orthorhombic Mg3CdO4 in Pmmm, No. 47, uniaxial [100] strain of -0.75% by PBEsol → V/N 10 Å³/atom
SrCaIn4O8 in F-43m, on the lattice of SrCaSc4O8 by r2SCAN+D3(BJ)-ATM → lowest zone-center optical phonon frequency (negative if imaginary) 84.27 cm^-1, orientationally averaged electronic relative permittivity ε_r,∞ 3.685, direction-averaged n(0) 1.920, birefringence (n_e − n_o) 0.000